PBEsol ΔSCF on r2SCAN+rVV10 geometries gives a surface W atom (bonded to 10 W, and to Cl of the adsorbate; level with the adsorbate-free surface's top heavy atom; one of 6 alike) beside the adsorbed product of the step TiCl2* → TiCl* + Cl* (earlier: TiCl4 dissociates at its bond to Cl, then the fragment gives Cl to the face) on pristine W(110) (coverage 0.88 per nm²) (remark: its lab check passed, but had no case like this; the product may have lower forms) a W 4f7/2 core-level binding energy relative to E_F (calibrated against one experimental peak) of 31.27 eV and a ΔBE(W 4f7/2) vs. the substrate peak of -0.12 eV.

HSE06 on r2SCAN geometries gives an O atom (bonded to 2 In and 2 Ga; 2.11 Å from the defect) at an O vacancy (charge +2; the missing O was bonded to 3 In and 1 Ga; nearest metals In at 2.0 Å, In at 2.1 Å, Ga at 2.3 Å, In at 2.5 Å and Ga at 3.3 Å) in a-In-Ga-O (cation ratio In:Ga = 1:1) (remark: such values missed their lab check; a learned potential made the glass) a ¹⁷O quadrupole coupling constant (C_Q) of -1.91 MHz.

DFT (r2SCAN) predicts that an In atom (bonded to 5 O and 1 H; to 6 O without the defect; 1.90 Å from the defect) at an O vacancy holding two H (charge 0; as two H on metals; the missing O was bonded to 2 In and 1 Zn; nearest metals Zn at 2.0 Å, In at 2.2 Å, In at 2.5 Å, Zn at 2.7 Å and In at 3.5 Å) in a-In-Zn-O (cation ratio In:Zn = 5:1) (remark: not checked against measurements; a learned potential made the glass; includes a lasting rearrangement of the glass; with the core hole its sign may differ) has an In 1s BE shift (initial state only) vs. mean In BE of the defect-free film of 0.26 eV and a defect-induced initial-state shift in the In 1s binding energy of the same atom of 0.19 eV.

ωB97M-V//ωB97X-D3(BJ) predicts that the gas-phase formation of Si(CH₃)₂(OH)₂ and CH₄ from Si(CH₃)₃(OH) and H₂O by protonolysis has an Eckart tunnelling correction κ for the highest-energy TS at 100 °C of 4, an Eckart tunnelling correction κ for the highest-energy TS at 200 °C of 2.2, an Eckart tunnelling correction κ for the highest-energy TS at 300 °C of 1.7 and an Eckart tunnelling correction κ for the highest-energy TS at 400 °C of 1.4.

HSE06 + one-dimensional multiphonon theory gives germanium at the hafnium position (Ge(Hf)) in hafnon (hafnium silicate) (net spin 0 μB at charge 0 and 1 μB at charge -1) (remark: one charge is never the lowest (negative U); from an extrapolated curve; such values missed their lab check badly, and real capture can be far faster) a direct nonradiative multiphonon electron capture cross section at room temperature, initial charge state 0 of 2.7e-18 cm², a direct nonradiative multiphonon electron capture cross section at T = 150 K, initial charge state 0 of 7.2e-19 cm², a direct nonradiative multiphonon electron capture cross section at T = 450 K, initial charge state 0 of 8.9e-18 cm², an electron capture coefficient C_n at room temperature by direct multiphonon capture, initial charge state 0 of 1.3e-11 cm³/s and an apparent activation energy for thermally activated electron capture, from σ_n(T) near 300 K, capture at charge 0 of 0.07 eV.

rev-vdW-DF2 gives adsorbed AlH(CH₃)₂ on the Al-terminated (100) surface of RuAl at a preadsorbed Al coverage of 14.9 atoms nm⁻² (1.07 nm² cell) (remark: the layer is metastable) a shortest adsorbate-surface Al-Al bond length of 2.65 Å, a smallest bond length between H of the adsorbate and Al of the surface of 1.67 Å, an internal Al-C bond length of the adsorbate of 1.97 Å and an internal Al-H bond length of the adsorbate of 1.81 Å.

rev-vdW-DF2 gives the reaction Al(Me-amd)Cl* → Al(Me-amd)* + Cl* on Al-terminated NiAl(100) (Me-amd: N,N'-dimethylacetamidinate) (remark: this method missed its lab check) an activation energy (E_a) relative to the adsorbed reactant state of 0.79 eV.

r2SCAN+rVV10 gives the reaction Ge-Se + CH3OH → Ge-OCH3 + H-Se of one molecule with one Ge-Se bond in amorphous GeSe network (at one 2.36 Å bond picked for a low transition state, with the attacked Ge bonded to 4 Se, and the leaving Se to 2 Ge at an angle of 97° to the bond, in the product) (remark: a learned potential made the glass) a Bader effective charge of the Ge being attacked of 1.31 e, a Bader charge on the leaving Se atom of -0.14 e, a Bader charge on the O atom of the molecule of -1.17 e and a partial charge (Bader) on the transferred H of -0.10 e.

DFT (r2SCAN) gives an O atom (bonded to 1 In and 3 Zn; to 2 In and 2 Zn without the defect; 3.02 Å from the defect) at an O vacancy (charge +2; the missing O was bonded to 1 Ga and 3 Zn; nearest metals Zn at 2.3 Å, Zn at 2.4 Å, Zn at 2.6 Å, Ga at 3.0 Å and Zn at 3.4 Å) in non-crystalline In–Ga–Zn oxide with [In]:[Ga]:[Zn] = 2:1:3 (remark: not checked against measurements; a learned potential made the glass; without the cell's charged background, about 0.2 eV higher per unit of positive charge; with the core hole its sign may differ) an O 1s BE shift (initial state only) vs. mean O BE of the defect-free film of -0.05 eV and a defect-induced initial-state shift in the O 1s binding energy of the same atom of -0.14 eV.

ωB97M-V//ωB97X-D3(BJ) gives the gas-phase reaction between SiH(CH₃)₃ and CF₃ yielding Si(CH₃)₃ and CHF₃ by abstraction a ΔH of reaction at 298 K of -45.4 kJ/mol, a Gibbs free energy change for the reaction at 100 °C and 1 bar of -45.6 kJ/mol, a Gibbs free energy change for the reaction at 200 °C and 1 bar of -45.5 kJ/mol, a Gibbs free energy change for the reaction at 300 °C and 1 bar of -45.2 kJ/mol and a Gibbs free energy change for the reaction at 400 °C and 1 bar of -44.9 kJ/mol.

r2SCAN+rVV10 predicts that the Ag/o-HfO₂/Ag stack in short circuit ((001)-oriented Pca2_1 film, (111)-oriented metal) (8 cation planes thick, fcc Ag strained to fit the film, abrupt single-domain model, polarization counted from cubic fluorite) (remark: this method missed its lab check; includes any change in the interface's bonding) has a change in electron Schottky barrier height on polarization reversal (P away from minus toward the electrode) of 0.03 eV and a screening length λ_eff of 0.002 Å.

RPBE//r2SCAN+rVV10 gives the etch step F2(g) → F (on a further Ge) + F (on a further H), with the surface's Ge-Ge and Ge-H parted, which frees HF, with the surface's Ge-Ge formed (the first reaction of F2 near the Ge-Ge back bond of (*Ge)(*GeH)GeF2; once the site has reacted with 1 HF) on (110)-oriented germanium in which every top surface atom carries one H atom (1.36 nm² cell) (remark: not checked against measurements) a pre-reaction adsorption energy (negative = favorable) of 0.04 eV and a ΔE (separated reactants → product) of -5.16 eV.

RPBE//r2SCAN+rVV10 predicts that the reaction NH2(surface) + HBr(g) → Br(surface) + NH3(g) on β-phase Si₃N₄(101̄0) with 4.5 nm⁻² NH₂ and 4.5 nm⁻² NH, with 4.5 nm⁻² NH₂ exchanged for Br (1.32 nm² cell) (remark: not checked against measurements) has an average ΔE of reaction over the coverage range from zero to the present coverage of -0.01 eV and an average ΔE of reaction over the coverage range from 3.0 per nm² to the present coverage of 0.11 eV.

r2SCAN on HSE06 geometries gives the complex formed by potassium in an interstitial position and aluminum at the silicon position (Kᵢ–Al(Si)) in α-quartz silica (space group P3₂21) (charge +1, spin 1/2, about C1 symmetry) (remark: HSE06, which gave the structure, may spread the hole too far) a net unpaired spin on all aluminum atoms combined of -0.01 electrons, a net unpaired spin on all potassium atoms combined of 0.00 electrons, a net unpaired spin on all oxygen atoms combined of 1.02 electrons and a net unpaired spin on all silicon atoms combined of -0.01 electrons.

hybrid DFT (HSE06) predicts that Ti on B's site in BN (space group F-43m) (net spin 0 μB at charge +1 and 1 μB at charge 0) has a ΔQ (+1/0) of 0.50 amu^½ Å and a max. atomic displacement, +1/0 of 0.05 Å.

vdW-DF2 gives MoF6 adsorbed on θ-TaN(0001), with a full layer of NH in the places of the next N (coverage 1.12 per nm², intact) (remark: not checked against measurements; an idealized termination; a bond of the surface opens) a ΔE_ads (negative means binding) of -2.40 eV.

r2SCAN+rVV10 gives the etch step SF6(g) → 2 F (each on 1 Ti) + SF4 (on 1 Ti), where the SF4 is held only through its F, with no bond from its S to the surface (SF6 breaking its S-F bond) on pristine TiC(100) surface (1.21 nm² cell) a F-S separation at the saddle point (bond broken in the reaction) of 1.74 Å and a lower bound on ν‡, the imaginary frequency at the saddle point of 453 1/cm.

DD-PBE0 gives an H atom trapped in an O vacancy in amorphous In-Ga-Sn-Zn oxide (In:Ga:Sn:Zn = 2:1:1:2) (Fermi level at the conduction band minimum, against ½O2 and ½H2) (remark: a learned potential made the glass; not checked against measurements) a σ of the defect formation energy E^f over all sampled sites for q = +1 of 0.49 eV.

DFT (r2SCAN) gives Ir on Al's site in wurtzite AlN (space group P63mc) (net spin 3 μB at charge -1 and 2 μB at charge -2) (remark: such values missed their lab check) an emission linewidth at 0 K for hole capture by the -2 charge state of 0.44 eV.

r2SCAN+rVV10 predicts that single H atom on free-standing 1H-WSe₂ (monolayer), two Se vacancies, one per face, at the shortest possible distance (remark: barely checked against measurements) has a binding energy at the most stable site (relative to the free atom, positive if bound) of 2.53 eV and an energy relative to ½ H₂, at its deepest site of -0.20 eV.

HISS gives S replacing O near the interface of amorphous SiO₂ on a single MoS₂ layer (4.1 Å into the amorphous SiO2 from interface 2, at a site bonded to 2 Si) (remark: one site in one model; shallow levels aren't counted) a charge state of lowest formation energy for E_F from E_v to E_c of monolayer MoS₂ of 0.00 e.

rev-vdW-DF2 gives the reaction RhCp(CO)2* → Rh(CO)2* + (Cp)* on Rh(211) precovered with 7.9 NH per nm² (1.78 nm² cell) a transition-state Rh–C bond length for the bond being broken of 3.00 Å, a ν_imag of the transition state (magnitude, slab frozen) of 58 1/cm, a net Bader charge on the adsorbate in the activated complex of -0.69 e and a ZPE correction to the forward barrier of 0.00 eV.

DFT (PBEsol) gives the band of the antisymmetric Mo-N stretch of NH bonded to two Mo and N (mixed with the skeletal bend at NH bonded to two Mo and N; Mo-N stretch of NH2 bonded to Mo and N; one mode per cell) at the reacting site after the step N2H4 → NHNH2* + H* (N2H4 dissociates at a bond to H) on bare Mo(110) surface (1.1 nm² cell) (remark: such values missed their lab check in r2SCAN+rVV10; the product may have lower forms) a harm. freq. of 390 1/cm.

rev-vdW-DF2//r2SCAN+rVV10 predicts that the reaction AsH* → As* + H* (decomposition of an adsorbed fragment; the group's H moves to a surface Si atom that is two bonds from its site) bridging the two atoms of one dimer (Si and Si) on Si(001)-(2×1), bare except at the reaction site (2.36 nm² cell) (remark: r2SCAN+rVV10 missed its lab check on barriers; a spin crossing wasn't calculated; its electronic state is in doubt; the path was followed in a higher electronic state) has an activation energy for the back reaction of 0.64 eV.

DD-r2SCAN predicts that iron at the lanthanum position (Fe(La)) in hexagonal lanthanum oxide (space group P3̄m1) (net spin 4 μB at charge -1 and 3 μB at charge -2) (remark: it has rearranged away from the named sites; such values missed their lab check) has a relaxation energy in charge state -1, from the equilibrium geometry of charge state -2 of 1.81 eV.

hybrid DFT (HSE06) predicts that the complex formed by a nitrogen-on-oxygen antisite defect and fluorine at the oxygen position (N(O)–F(O)) in sinoite (disilicon dinitride oxide) (charge +1, spin 1/2, about Cs symmetry, nucleus: N with 3 Si at 1.72 to 1.73 Å, 2.76 Å from the atom with the most spin, mean of 2 alike) has a ¹⁴N HFC principal value A_ii (lowest in magnitude) of 0.06 MHz, an intermediate-magnitude principal value of the ¹⁴N hyperfine tensor of 0.19 MHz, a largest-magnitude principal value of the ¹⁴N hyperfine tensor of 5.94 MHz and a core spin-polarisation contribution to the ¹⁴N Fermi contact term of -1.76 MHz.

RPBE//rev-vdW-DF2 gives the WSi₂(112) surface reaction Si₂H₆* → SiH₃SiH₂* + H* (tetragonal structure, Si-terminated slab, 9.6 at./nm² of preadsorbed Si) (1.24 nm² cell) (remark: the surface itself rearranges) a reverse activation barrier from the separately adsorbed products of 1.12 eV, a transition-state energy referenced to the vapor-phase reactant of 0.53 eV and a transition-state destabilization relative to the clean surface, both energies referenced to the gas (positive = less stable) of -0.08 eV.

LAK on r2SCAN geometries predicts that an O atom (bonded to 3 In and 1 Zn at 2.04 to 2.17 Å) (the higher in coupling of 2 such) in amorphous In-Zn oxide (In:Zn = 2:1) (defect-free, quenched sample 5) (remark: such values missed their lab check; a learned potential made the glass) has a ¹⁷O quadrupole coupling constant (C_Q) of 3.31 MHz.

LAK with a full core hole on r2SCAN geometries predicts that an O atom (neighbours Ga at 1.81 Å (which has 4 O), Ga at 1.90 Å (4 O), In at 2.13 Å (6 O); 3.4 Å from the defect) at an O vacancy (charge 0; the missing O was bonded to 1 In and 2 Ga; nearest metals In at 1.5 Å, Ga at 1.9 Å, In at 3.2 Å, Ga at 3.2 Å and Ga at 3.4 Å) in amorphous In-Ga oxide (In:Ga = 2:1) (remark: such values missed their lab check; a learned potential made the glass; includes a lasting rearrangement of the glass) has a ΔE_onset (O K-edge XAS, relative to the same atom without the defect) of 0.55 eV and an O K-edge NEXAFS centroid shift referenced to the same atom without the defect of -0.09 eV.

harmonic transition-state theory on optB88-vdW//rev-vdW-DF2 gives the I-transfer step from adsorbed CH₃CH₂I to the Pt(111) surface, CH₃CH₂I* → C₂H₅* + I* (remark: the same calculation in rev-vdW-DF2 missed its lab check on barriers; further bonds break past the saddle) a log10 k_fwd (s⁻¹) at 200 °C of 10.6, a log10 k_fwd (s⁻¹) at 300 °C of 11.0, a log10 k_fwd (s⁻¹) at 400 °C of 11.2, a log₁₀(k_−1/s⁻¹), reverse step, per site with θ = 1 for each reacting adsorbate, T = 300 °C of 1.1 and a base-10 logarithm of the reactive sticking coefficient at 300 °C of 0.0.

binary-encounter-Bethe (BEB) theory on G0W0 levels//ωB97X-D3(BJ) predicts that gaseous PCl4 (name: phosphorus tetrachloride) (remark: not checked against measurements) has a total electron impact ionisation cross-section at 10 eV of 0.0984 Å², a total electron impact ionisation cross-section at 12 eV of 0.345 Å², a total electron impact ionisation cross-section at 15 eV of 2.35 Å², a total electron impact ionisation cross-section at 20 eV of 6.45 Å², a total electron impact ionisation cross-section at 30 eV of 12.0 Å² and a total electron impact ionisation cross-section at 50 eV of 16.2 Å².

HSE06 on r2SCAN geometries predicts that Si3Ge (P-4m2) with Ti on 2.08% of the Si sites (7.5×10²⁰ cm⁻³) (ordered alloy, periodic array of neutral dopants, site beside 2 Si and 2 Ge, at the undoped r2SCAN lattice, no spin-orbit coupling) (remark: not checked against measurements) has a conduction-band velocity normalised to the undoped value, after correction for supercell folding, at the energy to which one electron per dopant would fill the band of 0.73, a conduction-band unfolding weight at the nominal Fermi energy for one electron per impurity of 61 %, a fraction of conduction-band weight on titanium at the level one electron per dopant would fill to of 41 % and a conduction-band character from the original atom on the dopant site before substitution, at the one-electron-per-dopant Fermi level of 1.5 %.